{"compound": "amorphous InGaZnO4", "system": "O atom (bonded to 2 In, 1 Ga and 1 Zn; 2.96 Å from the defect) at an O vacancy holding two H (charge +2; as one H on metal and a hydroxyl; the missing O was bonded to 3 In; nearest metals In at 2.0 Å, In at 2.1 Å, In at 2.3 Å, Zn at 3.1 Å and In at 3.2 Å)", "method": "HSE06 on r²SCAN geometries", "remark": "such values missed their lab check; a learned potential made the glass; the sign means little, as η is near 1", "quadrupole coupling C_Q of ¹⁷O [MHz]": -1.69}
{"compound": "P substituting for one Ru atom at a depth of 4.2 Å in Ru(0001)", "method": "rev-vdW-DF2", "remark": "this method missed its lab check on pure metals", "substitution energy (P taken from gaseous PH3 minus 3/2 H2, Ru returned to solid Ru) [eV]": 0.27}